{"formula": "niobium disilicide", "sg": "P6222, #180", "case": "Be_Si defect", "xc": "optB86b-vdW on r2SCAN geometries", "remark": "not checked against measurements", "defect formation energy of dissolved Be, chemical potentials fixed by bulk Be and bulk Si [eV]": 0.77}
{"formula": "an extra Mn atom in hydrogenated amorphous silicon carbonitride (SiCN:H) with 39% H", "case": "charge +1, Fermi level at mid-gap, mean over cells' lowest sites", "xc": "PBEsol on r2SCAN geometries", "remark": "not checked against measurements; the glass is a bond-switching model", "solution energy relative to bulk Mn [eV]": 2.77, "solution energy relative to a free Mn atom [eV]": -1.78}
{"formula": "TiSi2", "sg": "Cmcm", "case": "interstitial Ta", "xc": "r²SCAN", "remark": "not checked against measurements; it pushes an atom of Ti off its site", "solution energy of Ta relative to bulk Ta [eV]": 4.71}
{"formula": "amorphous SiO2 with one OH group to six Si (modelled as Si36O75H6)", "case": "one Cl2 molecule, at one cell's lowest site, centred 3.23 Å from the nearest atom of the undisturbed glass, closest contact Cl to H 2.95 Å", "xc": "r2SCAN on r2SCAN+rVV10 geometries", "remark": "not checked against measurements; the glass is a bond-switching model", "E_sol (vs. free gas, < 0 if bound) [eV]": -0.21}